| crystal | space group | functional | remark | B/G | P-wave velocity V$_P$ [km/s] | speed of sound (transverse waves) [km/s] | Debye sound velocity v$_D$ [km/s] | T$_D$ [K] | κ$_L$,min [W m⁻¹ K⁻¹] |
|---|---|---|---|---|---|---|---|---|---|
| Mg$_3$AgAu$_2$ | No. 164 | r2SCAN | metallic, and in good metals electrons carry most of the heat | 2.63 | 3.75 | 1.88 | 2.11 | 242 | 0.62 |
| Lu$_5$Re$_2$C$_7$ | No. 65 | r2SCAN | metallic, and in good metals electrons carry most of the heat | 1.59 | 5.25 | 3.07 | 3.40 | 428 | 1.1 |
| Y$_6$In$_5$Al | No. 65 | r2SCAN | metallic, and in good metals electrons carry most of the heat | 2.49 | 3.98 | 2.03 | 2.28 | 229 | 0.51 |
| nickel(IV) oxide | No. 186 | r2SCAN+U+rVV10 | - | 1.60 | 5.50 | 3.21 | 3.56 | 499 | 1.5 |
| Y$_5$Rh$_2$Au | No. 140 | r2SCAN | metallic, and in good metals electrons carry most of the heat | 4.03 | 3.68 | 1.59 | 1.79 | 184 | 0.45 |
| SrPd$_2$Ga$_2$ | No. 139 | r2SCAN | metallic, and in good metals electrons carry most of the heat | 4.35 | 3.83 | 1.61 | 1.82 | 198 | 0.53 |
| Ti2Mn2CoRhGe2 | P-4m2 | r2SCAN | - | 1.77 | 6.78 | 3.85 | 4.28 | 548 | 1.5 |
| Sc2MgRh4In | R-3m | r2SCAN | metallic, and in good metals electrons carry most of the heat | 2.13 | 5.45 | 2.93 | 3.27 | 387 | 0.99 |